Computed values

[r²SCAN+rVV10] monoclinic Sn₈TeO₇ in Cm: average O-site bond length (3 nearest neighbors) = 2.131 Å
[rev-vdW-DF2] GeOTe in P21/m: average O-site bond length (3 nearest neighbors) = 2.002 Å